First-principles data

## KIrS2, film, in (11-20) orientation,, around 11 Å in thickness, indices relative to the ordered structure's axes, outermost K exchanged for Rb
PBEsol results
electron affinity: 2.64 eV

## tetragonal WRhPt (I4mm, no. 107)
r2SCAN results
density of states within about 0.2 eV of the Fermi level: 0.704 states/eV per atom
mean Fermi velocity: 5.324 10⁵ m/s

## tetragonal LaIrCoSi2 (I-4m2, no. 119), point defect Zn_{Co}, site fraction 1/5
MS-PBEl results
density of states within about 0.4 eV of the Fermi level: 0.493 states/eV per atom

## hexagonal La6In2Sb (P-62m, no. 189), (10-10) face, 22.6 Å thick
PBEsol results
surface energy: 0.95 J/m2

## BaNiSnGe2 (I4mm)
SevenNet-0 (machine-learned potential) results
energy of formation: -0.46 eV/atom

## TiS3 (P21/m), Ge substituting for S (site 2 of 3), 1 in 24
vdW-DF2 results
net spin moment of the cell: 0.005 μB
largest spin moment on one atom: 0.001 μB

## rhombohedral Cd6SO5 (R3, no. 146)
optB88-vdW results
remark: doubtful: it includes the strain energy of another functional's geometry
energy of mixing from CdO and CdS in the P63mc structure: 22.38 meV/atom

## rhombohedral AlB3N4 (R3m, no. 160), (11-20) face, 6.7 Å thick
HSE12 results
ionization energy: 6.38 eV